Compound	Case	Theory	Remark	Result
ring-C6 adsorbed on Mo(321)	ring-C6: a ring of bare carbon atoms	r2SCAN+rVV10//rev-vdW-DF2	the same calculation in rev-vdW-DF2 missed its lab check	formation energy relative to CH4(g) and H2(g) 9.11 eV
interstitial H in amorphous In2O3	mean over 3 sites with 1 In around the site, Fermi level at the conduction band minimum, against ½H2	HSE06 hybrid DFT	a learned potential made the glass; not checked against measurements	formation energy E_f of the -1 charge state (-1 state restricted to the hydride) 1.46 eV
CH2NH2 adsorbed on Ru(10-15)	-	RPBE//rev-vdW-DF2	the same calculation in rev-vdW-DF2 missed its lab check	ΔE_form with CH4, NH3 and H2 gases as the energy reference 0.55 eV
N on O's site in amorphous In-Ga-Zn oxide (In:Ga:Zn = 1:2:1)	at an O site originally bonded to Ga at 1.82 Å, Ga at 1.85 Å, Ga at 2.09 Å, Fermi level at the conduction band minimum, against ½N2 and ½O2	HISS	a learned potential made the glass; not checked against measurements, and a related check on crystals missed; one site in one model; includes a lasting rearrangement of the glass	formation energy in charge state +1 5.16 eV
Al-terminated RuAl(100) slab with adsorbed cyclo[CCCHCHCH]	-	RPBE//rev-vdW-DF2	the same calculation in rev-vdW-DF2 missed its lab check	formation energy relative to CH4(g) and H2(g) 6.84 eV
one N atom replacing one O atom in amorphous In-Ga-Zn oxide (In:Ga:Zn atomic ratio 2:2:1)	O site with bonds to Ga (1.83, 1.87 Å) and In (2.19 Å) before defect formation, ε_F at the CBM, μ = ½E(N2) and ½E(O2)	DD-PBE0	a learned potential made the glass; not checked against measurements, and a related check on crystals missed; one site in one model	formation energy in charge state +1 6.43 eV; formation energy in charge state -1 3.95 eV
one F atom replacing one O atom in amorphous In-Ga-Zn oxide (In:Ga:Zn atomic ratio 4:1:1)	O site with d(O–Zn) = 1.96 Å and d(O–In) = 2.09, 2.14, 2.20 Å in the defect-free cell, ε_F at CBM, μ = ½E(F2) and ½E(O2)	HISS	a learned potential made the glass; not checked against measurements; one site in one model; in a larger cell the conduction band may take its electrons	formation energy in charge state -1 1.66 eV
N-vacancy defect near the interface between Al2O3 and GaN(0001)	6.2 Å into the GaN from interface 2, the N face, (000-1), of GaN against Al2O3, at a site bonded to 4 Ga, Fermi level at the VBM of GaN, against N2 molecules	HISS	one site in one model; not checked against measurements	defect formation energy in charge state +3 -0.43 eV; defect formation energy in charge state +2 0.38 eV; defect formation energy in charge state +1 1.14 eV; defect formation energy in charge state 0 4.67 eV; defect formation energy in charge state -1 8.27 eV
atomic H on CH-precovered Ir(111) (7.8 CH/nm²)	1.03 nm² surface supercell	rev-vdW-DF2	this method missed its lab check on clean surfaces	ΔE_form, H2(g) reference -0.34 eV; change in adsorption energy relative to the clean surface (positive = weaker binding) 0.16 eV
atomic Si adsorbed on Mo/Si-terminated tetragonal MoSi2(110)	-	RPBE//rev-vdW-DF2	the same calculation in rev-vdW-DF2 missed its lab check	formation energy relative to SiH4(g) and H2(g) -0.25 eV
an As vacancy near the interface of Al2O3 on cation-terminated In0.5Ga0.5As(001)	4.8 Å into the In0.5Ga0.5As from interface 2, the lower cation-terminated (001) face of In0.5Ga0.5As against Al2O3, at a site bonded to 2 Ga + 2 In, Fermi level at the VBM of In0.5Ga0.5As, against grey As	HISS	one site in one model; includes a wider rearrangement of the stack; not checked against measurements	defect formation energy in charge state -2 5.68 eV
Zr(cyclo[CCHCHCHCH])(N(CH3)2)3 adsorbed on Si-terminated ZrSi2(021) (axes c < a < b)	-	r2SCAN+rVV10//rev-vdW-DF2	the same calculation in rev-vdW-DF2 missed its lab check; some starts fell apart, so it may be short-lived	reaction energy to form it from solid zirconium and gaseous CH4, NH3 and H2 8.27 eV
H_i near the amorphous SiO2/amorphous InGaZnO4 interface, model 2	within amorphous InGaZnO4, 5.0 Å off interface 1, attached to 1 O in charge state q = +1, to 2 In in charge state q = -1, electron chemical potential at the VBM of a-InGaZnO4, H2 molecules as reference	HISS	one site in one model; not checked against measurements	defect formation energy in charge state +1 -3.49 eV; defect formation energy in charge state -1 4.50 eV
interstitial molecular O2 in amorphous indium gallium oxide (In:Ga = 2:1)	located by a void, where at net charge 0 it sits as triplet molecular O2, one end forming a 2.46 Å In–O bond and the other O free of metal bonds, electron chemical potential at the CBM, referred to gaseous O2	HSE06 (relaxed in HSE06)	a learned potential made the glass; not checked against measurements, and a related check on crystals missed; without dispersion; one site in one model	formation energy in charge state 0 2.46 eV; formation energy in charge state -1 1.06 eV; formation energy in charge state -2 0.26 eV
Ti(HI)NI2 on the mixed nitrogen/titanium-terminated TiN (100) surface	-	rev-vdW-DF2	this method missed its lab check; a bond is so stretched that an adsorbate may be little more than its pieces	reaction energy to form it from solid titanium and gaseous HI, NH3 and H2 -5.08 eV
one Cl atom replacing one O atom in amorphous In-Ga-Zn oxide (In:Ga:Zn atomic ratio 1:3:2)	O site with d(O–Ga) = 1.79 Å, d(O–Zn) = 1.94, 2.10 Å and d(O–In) = 2.41 Å in the defect-free cell, ε_F at CBM, μ = ½E(Cl2) and ½E(O2)	HSE06 (relaxed in HSE06)	a learned potential made the glass; not checked against measurements; one site in one model; the ion has left its site, so it's more like an interstitial near a neutral vacancy	formation energy in charge state -1 1.98 eV
CH3N(CH3)CHC(CH3)(O)O adsorbed on Cu(111)	-	rev-vdW-DF2	this method missed its lab check	energy of formation from CH4(g), NH3(g), H2O(g) and H2(g) 5.71 eV
Si on C's site near the interface of SiO2 on the polar faces of 4H-SiC	3.0 Å into the 4H-SiC from interface 2, the C face, (000-1), of 4H-SiC against SiO2, at a site bonded to 4 Si, Fermi level at the VBM of 4H-SiC, against Si and graphite	r2SCAN meta-GGA	one site in one model; includes a wider rearrangement of the stack; not checked against measurements	defect formation energy in charge state +2 3.79 eV
an O vacancy holding one H in amorphous In-Ga-Zn oxide (In:Ga:Zn = 1:1:4)	mean over sites, Fermi level at the conduction band minimum, against ½O2 and ½H2	DD-PBE0	a learned potential made the glass; not checked against measurements	formation energy in charge state +1 3.57 eV
H_O (one H on an O site) in amorphous In-Ga-Zn oxide with In:Ga:Zn = 3:2:1	mean over 4 sites with 2 In + 1 Ga + 1 Zn around the site, Fermi level at the conduction band minimum, against ½O2 and ½H2	HSE06 hybrid DFT	a learned potential made the glass; not checked against measurements; some of its traps are shallow in r2SCAN, and may ionise in a larger cell	formation energy in charge state -1 4.74 eV
Si(CH3)2 adsorbed on the Ni(111) surface	-	RPBE//rev-vdW-DF2	the same calculation in rev-vdW-DF2 missed its lab check	ΔE_form with CH4, SiH4 and H2 gases as the energy reference 0.19 eV
adsorbed CH2C(C)NH2 on β-phase Mo2N(001) with a mixed Mo–N termination	-	r2SCAN+rVV10//rev-vdW-DF2	the same calculation in rev-vdW-DF2 missed its lab check; the program warned about an electronic state	ΔE_form with CH4, NH3 and H2 gases as the energy reference 2.10 eV
one F atom replacing one O atom in amorphous In-Ga-Zn oxide (In:Ga:Zn atomic ratio 2:3:1)	O site, pre-defect bonds 1.86/2.06 Å to Ga and 2.20/2.23 Å to In, E_F = E_C, vs. ½F2 and ½O2	HSE06 hybrid DFT	a learned potential made the glass; not checked against measurements; one site in one model	formation energy in charge state +1 0.08 eV
F_i in a-In-Ga-Zn-O (In:Ga:Zn = 1:3:6)	fluoride bridging three Zn atoms when the charge is -1, Zn–F bonds 2.00 Å, 2.14 Å and 2.30 Å long, E_F at the conduction band bottom, F chemical potential taken from ½F2	HSE06 (relaxed in HSE06)	a learned potential made the glass; not checked against measurements; one site in one model	formation energy in charge state -1 -3.57 eV
N-for-O substitution in amorphous In-Ga oxide with 3 In to every 1 Ga	O site with d(O–Ga) = 1.93 Å and d(O–In) = 2.14, 2.16, 2.27 Å in the defect-free cell, ε_F at CBM, μ = ½E(N2) and ½E(O2)	DD-PBE0	a learned potential made the glass; not checked against measurements, and a related check on crystals missed; a single hole may be bound too weakly; one site in one model	formation energy in charge state 0 4.76 eV
adsorbed MoH on Si-terminated Mo3Si(110)	-	optB88-vdW//rev-vdW-DF2	the same calculation in rev-vdW-DF2 missed its lab check	formation energy relative to Mo(s) and H2(g) 0.80 eV
O at an interstitial site in a-Ga2O3	peroxide configuration when the defect charge is 0, one O coordinated to Ga at 1.89 and 2.02 Å, the other to Ga at 1.88 and 2.05 Å, Fermi energy at the conduction band edge, relative to ½O2	HSE06 hybrid DFT	a learned potential made the glass; not checked against measurements, and a related check on crystals missed; a single hole may be bound too weakly; one site in one model	formation energy in charge state -1 0.38 eV
CHCNH adsorbed on Rh(111)	-	optB88-vdW//rev-vdW-DF2	the same calculation in rev-vdW-DF2 missed its lab check	ΔE_form with CH4, NH3 and H2 gases as the energy reference 2.65 eV
adsorbed CH3C on Al-terminated Al3Ta(110)	-	rev-vdW-DF2	this method missed its lab check	formation energy relative to CH4(g) and H2(g) 2.04 eV
adsorbed CHOH on Al-terminated Al3Ti(110)	-	rev-vdW-DF2	this method missed its lab check	ΔE_form with CH4, H2O and H2 gases as the energy reference 1.83 eV
CH2CHCH adsorbed on Pt(111)	-	RPBE//rev-vdW-DF2	the same calculation in rev-vdW-DF2 missed its lab check	formation energy relative to CH4(g) and H2(g) 3.48 eV
N on O's site in amorphous InGaZnO4 of low density (5.53 g/cm³)	mean over sites, Fermi level at the conduction band minimum, against ½N2 and ½O2	r2SCAN meta-GGA	a learned potential made the glass; not checked against measurements, and a related check on crystals missed	formation energy in charge state +1 5.34 eV; formation energy in charge state -1 3.99 eV